Computed values

With DFT-PBEsol, we obtain for a perovskite cell of 8 SrTiO3 units with 7 of its strontium atoms replaced by calcium (one quasirandom cell at its zero-stress lattice parameters, Pm space group, pseudocubic axes ordered a ≤ b ≤ c) (remark: not checked against measurements) a lattice constant a of 3.808 Å, a lattice parameter b of 3.821 Å, a cell length c of 3.822 Å, a volume per formula unit of 55.60 Å3, a mean interoctahedral B–X–B bond angle of 155.3 deg and a largest departure of a unit-cell angle from 90° of 0.8 deg.
With DFT (LDA), we obtain for TiO2 (rutile phase, 8-f.u. supercell, 1 Ti replaced with Ge) ((110) film at +2% biaxial strain, space group Cm, the ideal rutile cell's axes a ≤ b) (remark: not checked against measurements; for one orientation of the dopants) a lattice constant a of 4.555 Å, a lattice parameter b of 4.555 Å, a cell length c of 2.974 Å, a volume per formula unit of 30.84 Å3 and a largest departure of a unit-cell angle from 90° of 1.6 deg.